Calculated properties

According to r2SCAN0, tetragonal Ca12Al14O33 (I-4) (remark: the highest polar mode's) has a zone-centre transverse optical phonon frequency of 956 cm^-1.
At the r²SCAN level, CaC2-type LuC2 (I4/mmm) shows a cell volume per atom of 12.8 A^3/atom.